Computed values

- ordered In₀.₅Ga₀.₂₅Al₀.₂₅P (space group Pm), -1% uniaxial strain along [010]: HSE06 calculated energy band gap 1.77 eV [measured: unstrained In0.5Ga0.25Al0.25P (alloy, F-43m): band gap 2.25 eV (disordered alloy, at direct-indirect crossover composition)]